Calculated properties

Calculations on the reaction Cu(hfac)(vtms)(g) + 7/2 [AlH(CH3)2]2(g) → CuAl2(s) + Al(hfac)(CH3)2(g) + 4 Al(CH3)3(g) + vtms(g) + 7/2 H2(g) (hfac: hexafluoroacetylacetonate, vtms: vinyltrimethylsilane, SiC5H12) with rev-vdW-DF2 (remark: this method missed its lab check, putting depositions too far uphill) yield an electronic energy change of the reaction, ΔE of -0.20 eV, a reaction Gibbs energy at 200 °C with all gaseous species at partial pressures of 1 bar of -3.89 eV, a reaction Gibbs energy at 300 °C with all gaseous species at partial pressures of 1 bar of -4.60 eV and a reaction Gibbs energy at 400 °C with all gaseous species at partial pressures of 1 bar of -5.31 eV.
Calculations on perovskite SrZrO3 with 2 substitutional Sc_Zr and 1 V_O in 8 formula units (lowest in energy of the configurations tested, no applied stress, space group Pm, referred to pseudocubic axes a ≤ b ≤ c) with PBEsol (remark: the same calculation in r2SCAN+rVV10 missed its lab check; the cell is polar, so this may be a frozen ferroelectric's response) yield a soft-mode frequency (E ∥ a) of 112 cm-1, a soft-mode frequency along the b axis of 203 cm-1, a c-axis soft-mode frequency of 138 cm-1, a soft-mode share of the a-axis lattice permittivity of 0.11, a soft-mode fraction of the ionic dielectric constant along b of 0.14 and a soft-mode fraction of the ionic dielectric tensor component ε_ion,cc of 0.10.
Calculations on a surface O atom (bonded to 2 Al, and to B of the adsorbate; 0.3 Å above the adsorbate-free surface's top heavy atom) beside the adsorbed product of the step BCl3 → BCl2* + Cl* on bare α-Al2O3(0001) (coverage 0.73 per nm²) with r²SCAN on r²SCAN+rVV10 geometries (remark: the product may have lower forms) yield a Q_Bader of O (ground state) of -1.63 e and an atoms-in-molecules (AIM) charge on O with the core vacancy present and its charge counted of -0.96 e.
With r²SCAN+rVV10, we obtain for the reaction ZrCp(NMe2)3 → Zr(C5H5)(NMe2)2* + NMe2* (dissociative adsorption) on bare Ge(100), with buckled dimers (p(2×2)) (1.28 nm² cell) (remark: this method missed its lab check on barriers; a higher saddle may lie on the way; the saddle covers only a later part of the step; the saddle covers only part of the step) a reverse activation barrier E_a(rev) of 0.24 eV.
Calculations on a Ta-for-Hf substitution next to a Ga-for-Hf substitution in ordered Hf0.5Zr0.5O2 (space group Pc) (polar orthorhombic phase, Hf and Zr in alternate (001) planes, charge +1, spin 1/2, about C1 symmetry, nucleus: Ta with 7 O at 1.92 to 2.27 Å, part of the defect, 4.22 Å from the atom with the most spin) with PBEsol on HSE06 geometries (remark: transition-metal guests' couplings missed their lab check; a lower, rearranged state exists; the isotropic part lacks core polarization) yield an axial component b of the ¹⁸¹Ta hyperfine tensor (A∥ = A_iso + 2b) of 0.52 MHz.
Calculations on the reaction Rh(EtCp)(CO)2* + H* → Rh(CO)2* + EtCpH* on Rh(111) precovered with 10.2 H per nm² (1.57 nm² cell, EtCpH: 1-ethylcyclopentadiene) with r²SCAN+rVV10//rev-vdW-DF2 (remark: the same calculation in rev-vdW-DF2 missed its lab check on clean surfaces' barriers; the barrier may be too high, as the path starts above the reactants' lowest state; the slab's lower magnetic state isn't used) yield an E_a relative to separately adsorbed reactants of 1.95 eV.
With PBEsol on HSE06 geometries, we obtain for a Zr-for-La substitution next to an Y-for-La substitution in hexagonal La2O3 (charge 0, spin 1/2, about Cs symmetry, nucleus: La with 7 O at 2.37 to 2.97 Å, 3.62 Å from the atom with the most spin, mean of 2 alike) (remark: this charge is never the stable one) a net unpaired spin inside the atomic Voronoi polyhedron of 0.063 electrons.
Calculations on the reaction AlH3(N(CH3)3)* → AlH3* + N(CH3)3* on Al/Co-terminated CoAl(110) precovered with 6.6 CO per nm² (slab cell with a surface area of 0.91 nm²) with rev-vdW-DF2 (remark: this method missed its lab check on clean surfaces' barriers; no saddle, and the path may rise further) yield a peak energy of the proposed reaction pathway with respect to the adsorbed reactant of 1.30 eV and a barrier along the proposed path, relative to the gas-phase reactant of -1.67 eV.
With LAK ΔSCF on r²SCAN geometries, we obtain for the amorphous oxide of Ga and Zn in the atomic ratio 1:5 (melt-quench model no. 7, without defects) (remark: such values missed their lab check; a learned potential made the glass) a change in the average O 1s − Ga 2p binding energy difference relative to crystalline β-Ga2O3 of -0.31 eV and a Δ(ΔBE) vs. crystalline ZnO (mean O 1s BE minus mean Zn 2p BE) of -0.39 eV.
Calculations on an In atom (bonded to 6 O; 2.85 Å from the defect) at interstitial H (charge +1; as a hydroxyl; nearest metals Zn at 2.4 Å, In at 2.6 Å, Zn at 2.8 Å, In at 2.9 Å and In at 2.9 Å) in amorphous oxide of In and Zn in the atomic ratio 2:1 with LAK on r²SCAN geometries (remark: such values missed their lab check, which had only other elements; a learned potential made the glass) yield a ¹¹⁵In C_Q of -276 MHz.
With DD-r²SCAN, we obtain for a Mn-for-Ga substitution next to a Be-for-Ga substitution in GaN (ground-state structure at each charge state q) (remark: not checked against measurements) a relaxation volume (charge state -1, electron reservoir at the VBM) of -5.0 Å^3, a defect relaxation volume in charge state -1 at E_F = E_CBM of -11.0 Å^3, a strain derivative of the defect formation energy, dE_f/dε, for biaxial tension in the (001) plane, q = -1, E_F at the VBM of 76 meV/%, a rate of change of the formation energy with uniaxial-stress tensile strain along [100], q = -1, Fermi energy at the valence band edge, lowest value over orientations of 23 meV/% and an upper limit over orientations of the formation energy vs. tensile strain slope, uniaxial stress along [100], charge -1, Fermi energy at the valence band edge of 31 meV/%.
With PBEsol on HSE06 geometries, we obtain for Zr on Al's site next to interstitial H in wurtzite AlN (space group P63mc) (charge +1, spin 1/2, about Cs symmetry, nucleus: Zr with 5 N at 2.04 to 2.90 Å and 1 H at 2.09 Å, part of the defect, 2.09 Å from the atom with the most spin) (remark: this charge is never the stable one; the isotropic part is numerically unsure by about 3 MHz; the isotropic part lacks core polarization) an isotropic hyperfine parameter a for zirconium-91 of 12.4 MHz.